We ran DFT (r2SCAN) on ZrW$_3$Se$_8$ (Pmm2) (remark: doubtful: it includes the strain energy of another functional's geometry) and found that its heat of formation is -0.71 eV atom⁻¹.
We ran PW91 on Co$_2$FeSi (Fm-3m) (+1% biaxial strain in the (001) plane) (remark: doubtful) and found that its average DOS within approximately ±0.2 eV of the Fermi level is 0.987 states/eV per atom and its spin polarization near the Fermi level is -60.98 %.
We ran PET-OMat-S (machine-learned potential) on AlBNAs (R3m) and found that its compression modulus is 142 GPa.
When HgZnPbTe$_3$ (Imm2) is calculated with DFT (r2SCAN), the calculated minimum direct energy gap is 1.141 eV.
When ordered Ge$_{0.5}$Si$_{2.5}$N$_4$ (R-3m) (-2% biaxial strain in the (0001) plane) is calculated with GFN1-xTB (tight binding), the volume is 8.9 A^3/atom.
When WSeTe (Amm2) is calculated with r2SCAN+rVV10, the calculated energy gap is 0.66 eV.
We ran DFT-PBEsol on Al$_2$Cu$_5$Ni (R-3m) and found that its volume is 11.9 A^3/atom.
We ran DFT (r2SCAN) on γ-magnesium silver antimonide and found that its average DOS within approximately ±0.2 eV of the Fermi level is 0.124 states/eV per atom.
When KNaMg2As2 (P4mm) (+3% biaxial strain in the (100) plane) is calculated with DFT-PBEsol, the c is 7.689 Å, the mass per unit volume is 2.780 g/cc, the nearest-neighbor distance averaged over all atoms is 2.907 Å, the shortest Mg–neighbor distance in the first coordination shell is 2.682 Å, the d$_{max}$ from Mg to its first coordination shell is 2.760 Å and the (100) out-of-plane strain is -0.972 %.
We ran DFT-PBEsol on orthorhombic copper monoselenide (-0.8% biaxial strain in the (001) plane) and found that its d$_{max}$ from Se to its first coordination shell is 2.447 Å.
When ordered PbS$_{0.5}$Te$_{0.5}$ (C2/m) (+3% uniaxial strain along [001]) is calculated with PET-OMat-S (machine-learned potential), the volume is 31.5 A^3/atom.
When ordered Hf$_{0.25}$Ti$_{0.75}$Si (Pmmm) (at 2.5 GPa) is calculated with DFT (r2SCAN), the calculated energy gap is 0.00 eV.